Formula	Case	Functional	Remark	Rate coefficient for ionization by electron impact (Maxwell–Boltzmann distribution, k_BT_e = 2 eV) [m³/s]	Rate coefficient for ionization by electron impact (Maxwell–Boltzmann distribution, k_BT_e = 3 eV) [m³/s]	Rate coefficient for ionization by electron impact (Maxwell–Boltzmann distribution, k_BT_e = 5 eV) [m³/s]	Rate coefficient for ionization by electron impact (Maxwell–Boltzmann distribution, k_BT_e = 10 eV) [m³/s]
gaseous GaCl(NH2)	name: amidochlorogallium	binary-encounter-Bethe (BEB) theory on Hartree-Fock orbitals with an ωB97M-V threshold	not checked against measurements	2.7e-16	2.1e-15	1.3e-14	6.3e-14
gaseous HfCpF	name: (cyclopentadienyl)fluorohafnium	binary-encounter-Bethe (BEB) theory on Hartree-Fock orbitals with an ωB97M-V threshold	not checked against measurements; its ionization threshold is unsure; Hartree-Fock's electronic state may differ from DFT's; spin-contaminated	1.5e-15	7.3e-15	3.2e-14	1.3e-13
gaseous ZnMe(OSiMe3)	name: methyl(trimethylsiloxo)zinc	binary-encounter-Bethe (BEB) theory on Hartree-Fock orbitals with an ωB97M-V threshold	not checked against measurements	4.1e-16	3.4e-15	2.3e-14	1.3e-13
gaseous P(NMe2)2	name: bis(dimethylamido)phosphorus	binary-encounter-Bethe (BEB) theory on Hartree-Fock orbitals with an ωB97M-V threshold	not checked against measurements	1.3e-15	6.3e-15	3e-14	1.4e-13
gaseous ZnPh2	name: diphenylzinc	binary-encounter-Bethe (BEB) theory on Hartree-Fock orbitals with an ωB97M-V threshold	not checked against measurements	1.2e-15	8e-15	4.4e-14	2e-13
gaseous n-C3F7I	name: heptafluoro-1-iodopropane	binary-encounter-Bethe (BEB) theory on Hartree-Fock orbitals with an ωB97M-V threshold	not checked against measurements	2.8e-16	2.2e-15	1.4e-14	7.7e-14
gaseous PhCF3	name: trifluoromethylbenzene	binary-encounter-Bethe (BEB) theory on Hartree-Fock orbitals with an ωB97M-V threshold	not checked against measurements	3e-16	2.3e-15	1.5e-14	8.7e-14
gaseous CH3OO	name: methylperoxyl radical	binary-encounter-Bethe (BEB) theory on Hartree-Fock orbitals with an ωB97M-V threshold	not checked against measurements	4.2e-17	4.5e-16	3.9e-15	2.7e-14